{"formula": "akimotoite (magnesium metasilicate)", "sg": "R3̄", "case": "(112̄0) face, film thickness 7.1 Å", "xc": "DFT (r2SCAN)", "E_vac − E_CBM [eV]": 2.60}
{"formula": "Sb₃Ga₃Se₆TeS₂", "case": "sheet", "xc": "HSE06@PBE", "remark": "doubtful", "E_vac − E_CBM [eV]": 4.34}
{"formula": "GaAlAs₂", "sg": "Pmn2₁", "case": "(100) face, film thickness 8.0 Å", "xc": "DFT-PBEsol", "E_vac − E_CBM [eV]": 4.21}
{"formula": "β-disodium disulfide", "case": "(112̄0) face, film thickness 8.9 Å", "xc": "DFT-PBE", "E_vac − E_CBM [eV]": 2.31}
{"formula": "vacancy-ordered double perovskite rubidium hexachlorotitanate(IV)", "case": "(111) face, film thickness 11.4 Å", "xc": "DFT (LDA)", "E_vac − E_CBM [eV]": 4.74}
{"formula": "Cd₂AsCl", "sg": "P3m1", "case": "(112̄0) face, film thickness 9.0 Å", "xc": "hybrid DFT (HSE06)", "E_vac − E_CBM [eV]": 4.08}
{"formula": "LiGaO2", "sg": "P4/mmm", "case": "(110) surface, 4.2 Å film", "xc": "PBE+D3(BJ)", "E_vac − E_CBM [eV]": 4.68}
{"formula": "δ-gallium monoselenide", "sg": "P6₃mc", "case": "sheet, layer number N = 1", "xc": "HSE06@PBE", "E_vac − E_CBM [eV]": 3.48, "experiment": "GaSe (phase not stated): electron affinity = 3.35 eV"}
{"formula": "HfTiO4", "sg": "I41md", "case": "(110) surface, 7.1 Å film", "xc": "hybrid DFT (HSE06)", "E_vac − E_CBM [eV]": 4.46}
{"formula": "CuPt-ordered In₂PAs", "case": "(112̄0) face, film thickness 6.3 Å", "xc": "DFT-PBE", "E_vac − E_CBM [eV]": 4.59}
{"formula": "Ti₂PBr", "sg": "P6̄m2", "case": "(112̄0) face, film thickness 5.0 Å", "xc": "DFT-PBE", "E_vac − E_CBM [eV]": 4.16}
{"formula": "HfSe2", "case": "sheet", "xc": "DFT-PBE", "E_vac − E_CBM [eV]": 4.94}
{"formula": "plumbous oxide", "case": "sheet", "xc": "DFT-PBEsol", "E_vac − E_CBM [eV]": 2.05}
{"formula": "alpha-ytterbium(II) hydride", "case": "(110) face, film thickness 4.4 Å", "xc": "DFT (r2SCAN)", "remark": "4f levels left out", "E_vac − E_CBM [eV]": 1.18}
{"formula": "aluminium antimonide", "sg": "F4̄3m", "case": "(110) face, film thickness 6.6 Å", "xc": "DFT (r2SCAN)", "E_vac − E_CBM [eV]": 4.87, "experiment": "electron affinity = 3.65 eV (single crystal, (110) face, photoelectric threshold minus gap)"}
{"formula": "CdAs", "sg": "Pbca", "case": "(001) face, film thickness 4.1 Å", "xc": "DFT (r2SCAN)", "E_vac − E_CBM [eV]": 3.46}
{"formula": "silicon(IV) oxide", "case": "(001) film, ~9 Å thick, outermost O replaced by S", "xc": "HSE06@PBE", "E_vac − E_CBM [eV]": 3.67}
{"formula": "Cs₂Au₂Br₃Cl₃", "sg": "Fmm2", "case": "(110) face, film thickness 8.0 Å", "xc": "HSE06@PBE", "remark": "doubtful: the k-mesh, or the interpolation on it, may be too coarse", "E_vac − E_CBM [eV]": 4.99}
{"formula": "rutile titanium(IV) oxide", "sg": "P4₂/mnm", "case": "(100) face, film thickness 11.5 Å", "xc": "DFT-PBEsol", "E_vac − E_CBM [eV]": 5.54, "experiment": "TiO2 (rutile, P42/mnm): electron affinity = 3.9 eV (approximate)"}
{"formula": "MgZnO2", "sg": "R-3m", "case": "(10-10) surface, 3.5 Å film", "xc": "DFT-PBE", "E_vac − E_CBM [eV]": 4.05}
{"formula": "WSSe", "sg": "P-3m1", "case": "sheet, 3 layers", "xc": "DFT-PBEsol", "remark": "doubtful", "E_vac − E_CBM [eV]": 4.22}
{"formula": "MgPbO₂", "sg": "P4mm", "case": "sheet, layer number N = 1", "xc": "DFT (LDA)", "remark": "doubtful", "E_vac − E_CBM [eV]": 2.41}
{"formula": "HfO2", "sg": "P42/nmc", "case": "(100) surface, 19.7 Å film", "xc": "vdW-DF-cx", "E_vac − E_CBM [eV]": 1.93, "experiment": "HfO2 (phase not stated): electron affinity = 2.7 eV"}
{"formula": "HgGeSe2", "sg": "Pmn21", "case": "(100) surface, 5.9 Å film", "xc": "DFT-PBE", "E_vac − E_CBM [eV]": 4.63}
{"formula": "Zn5S3SeTe", "sg": "Imm2", "case": "(010) surface, 7.9 Å film", "xc": "DFT-PBEsol", "E_vac − E_CBM [eV]": 3.66}
{"formula": "HfVO₄", "sg": "Cmmm", "case": "(100) face, film thickness 6.5 Å", "xc": "DFT-PBEsol", "E_vac − E_CBM [eV]": 5.78}
{"formula": "CdZn₂S₃", "sg": "I4̄m2", "case": "(100) face, film thickness 7.9 Å", "xc": "HSE06@PBE", "E_vac − E_CBM [eV]": 3.76}
{"formula": "CuInS2", "sg": "P63/mmc", "case": "(11-20) surface, 9.8 Å film", "xc": "DFT-PBE", "E_vac − E_CBM [eV]": 4.59, "experiment": "CuInS2 (chalcopyrite, I-42d): electron affinity = 4.04 eV"}
{"formula": "diarsenic tritelluride", "sg": "C2/m", "case": "sheet, 2 layers thick", "xc": "PBE+D3", "E_vac − E_CBM [eV]": 4.18}
{"formula": "titanium disulphide", "sg": "I4̄2d", "case": "(110) face, film thickness 9.6 Å", "xc": "revPBE", "remark": "doubtful: the cells may differ in a second way, such as a distortion that only some of them made, so their differences needn't come from the stated change", "E_vac − E_CBM [eV]": 5.15}
{"formula": "α-platinic oxide", "sg": "P3̄m1", "case": "sheet, layer number N = 1", "xc": "PBE+D3(BJ)", "E_vac − E_CBM [eV]": 5.26}
{"formula": "zinc blende aluminium arsenide", "case": "(110) face, film thickness 4.1 Å", "xc": "LAK", "E_vac − E_CBM [eV]": 3.54, "experiment": "AlAs (F-43m): electron affinity = 3.56 eV"}